Calculated properties

Q: What does rev-vdW-DF2 give for Sn on B's site beside O on N's site in free-standing monolayer h-BN?
A: The stable charge state at midgap Fermi level is 0.00 e.

Task: estimate the dielectric-dependent range-separated hybrid r2SCAN result for interstitial Ru inside the layer in free-standing monolayer 2H-MoS2.
Answer: stable charge state at midgap Fermi level 0.00 e, most positive thermodynamically stable charge 1 e and lowest accessible stable charge state q 0.00 e

Q: What does DFT-HSE06 give for Ti adsorbed on free-standing single-layer 2H-WS2 with 2% biaxial compressive strain?
A: The stable charge state at midgap Fermi level is 1 e, the most positive thermodynamically stable charge is 2 e and the lowest accessible stable charge state q is 0.00 e.